Simulation summary

According to r2SCAN+rVV10, the (101) surface of TiSnSe3 (Pnma) has a surface energy γ of 0.3 J/m². At the DFT (PBEsol) level, AgPb11Sn4Te16 (I4/mmm) shows an elastic shear modulus of 21 GPa and an E of 55 GPa. According to HSE06+D3, chalcopyrite BeSiAs2 (I-42d) has a magnetic moment of 0.0 μB per atom. At the DFT (r2SCAN) level, Ba7Sr8MoO16 (C2/m) shows a formation energy of -2.7 eV/atom. At the DFT (r2SCAN) level, YFe5Al7 (Imm2) shows a current spin polarisation (positive for majority spin) of 21 %, a smallest unscreened plasma frequency for any polarisation direction of 2.29 eV, a free-carrier plasma frequency along the direction where it is highest of 3.76 eV, an electron mean free path–resistivity product λρ_0 of 22.1 10⁻¹⁶ Ω m², a ρ0λ along the optimal transport axis of 15.9 10⁻¹⁶ Ω m² and a product of bulk resistivity and mean free path along the least favourable axis of 35.4 10⁻¹⁶ Ω m². According to DD-r2SCANH with spin-orbit coupling, Cd2GeSiP4 (I-4) has a calculated Eg of 2.1 eV. At the DFT (r2SCAN) level, eta-Hf3N2 shows a surface energy γ of the lowest-energy face in its most stable termination at the nitrogen-rich limit of 1.81 J/m² and an electron work function for the energetically most favorable surface orientation and termination in the nitrogen-rich limit of 3.27 eV. At the r2SCAN+rVV10 level, LuTc2 (P63/mmc) shows a compression modulus of 195 GPa.